Simulation summary

Compound	Symmetry	System	Theory	Remark	Result
CaV₂O₆	No. 12	(001)-plane biaxial strain: -3%	PBEsol	-	ΔE vs. the undeformed cell 6.207 meV atom⁻¹; avg. in-plane stress (+ = tension) -2.223 GPa
SiC	No. 24	(001)-plane biaxial strain: +1%, cell clamped out of plane	Tersoff (force field)	doubtful: it relaxed to a cell whose proportions differ from the given one's by over 8%	ΔE vs. the undeformed cell 3.462 meV atom⁻¹; avg. in-plane stress (+ = tension) 4.857 GPa
BC8 Si	-	(001)-plane biaxial strain: -1.6%	B1WC	-	ΔE vs. the undeformed cell 6.779 meV atom⁻¹; avg. in-plane stress (+ = tension) -3.760 GPa
scheelite-type ZrGeO₄	-	(100)-plane biaxial strain: -0.8%	r2SCAN	-	ΔE vs. the undeformed cell 1.636 meV atom⁻¹; avg. in-plane stress (+ = tension) -3.158 GPa
AlBAs2	P-4m2	+1.5% biaxial strain in the (001) plane, other dimensions held	r2SCAN+D3(BJ)	-	ΔE vs. the undeformed cell 5.451 meV atom⁻¹; avg. in-plane stress (+ = tension) 3.203 GPa
trigonal Se	P3121	+3% uniaxial strain along [0001], other dimensions held	r2SCAN+rVV10	-	ΔE vs. the undeformed cell 6.726 meV atom⁻¹; uniaxial normal stress (compression negative) 2.652 GPa
NaCl-type BaO	-	(001)-plane biaxial strain: +1%, cell clamped out of plane	PET-OMat-S (machine-learned potential)	-	ΔE vs. the undeformed cell 2.024 meV atom⁻¹; avg. in-plane stress (+ = tension) 1.409 GPa
Be₄CdTe₅	No. 119	uniaxially strained by +0.8% along [001]	GFN1-xTB (tight binding)	-	ΔE vs. the undeformed cell 0.393 meV atom⁻¹; uniaxial normal stress (compression negative) 0.669 GPa
ZrSn₂S₃Se₃	No. 156	(0001)-plane biaxial strain: +1%	LDA	-	ΔE vs. the undeformed cell 1.962 meV atom⁻¹; avg. in-plane stress (+ = tension) 1.380 GPa
Ga2AlBN4	P-42m	+0.75% biaxial strain in the (001) plane	PBEsol+D3	-	ΔE vs. the undeformed cell 1.006 meV atom⁻¹; avg. in-plane stress (+ = tension) 2.529 GPa
CaZnP	C2/m	+1% uniaxial strain along [010]	r2SCAN+rVV10	-	ΔE vs. the undeformed cell 0.522 meV atom⁻¹; uniaxial normal stress (compression negative) 0.788 GPa
KAuC2	P42/mmc	-1.2% biaxial strain in the (001) plane	WC	-	ΔE vs. the undeformed cell 5.519 meV atom⁻¹; avg. in-plane stress (+ = tension) -2.971 GPa